First-principles data

Within PBEsol, ScAlO3 (P21/m) (+1.5% biaxial strain in the (100) plane) is found to have a lowest zone-center optical phonon frequency (negative if imaginary) of 123.2 cm-1, a mean high-frequency relative permittivity of 3.578 and a static refractive index n(0) averaged over directions of 1.891.